Simulation summary

AgAsSe2 in R-3, #148
functional: r2SCAN+rVV10
bulk modulus B0: 32 GPa

B2Mg2Si in P-6m2, #187
functional: r²SCAN
bulk modulus B0: 107 GPa

ErHg3Mg2 in P-3m1, #164
functional: LDA
bulk modulus B0: 74 GPa

C2Mo2N2NbTa in P3m1, #156
functional: r²SCAN
bulk modulus B0: 349 GPa

Nb2O11SrV2 in Cc, #9
functional: r²SCAN
bulk modulus B0: 59 GPa

Na3CaFe2(PO4)3 in C2/m
functional: r2SCAN+U
bulk modulus B0: 93 GPa

AuCuTe4W in P2_1/m, #11
functional: r²SCAN
bulk modulus B0: 18 GPa

uvarovite (Ca3Cr2O12Si3)
functional: r²SCAN
bulk modulus B0: 162 GPa
measured: bulk modulus 162 GPa (uvarovite, powder, isothermal, static compression)

N2Nd3O in P-3m1, #164
functional: r²SCAN
bulk modulus B0: 99 GPa

O5TaV in Cc, #9
functional: r2SCAN+U
bulk modulus B0: 53 GPa

MgNiO2 in Imma, #74
functional: r2SCAN+U
bulk modulus B0: 189 GPa

ordered Rb0.75Li0.25F in R-3c, #167
functional: r²SCAN
bulk modulus B0: 30 GPa

RbTlEr4Ta2W4O24 in P-1
functional: r²SCAN
bulk modulus B0: 63 GPa

LaSr2Te2Zn in P-3m1, #164
functional: r²SCAN
bulk modulus B0: 34 GPa

AsSTaZr in P3m1, #156
functional: r2SCAN+rVV10
bulk modulus B0: 165 GPa

Ti4GeV2O15 in C2/c
functional: r2SCAN+U
bulk modulus B0: 186 GPa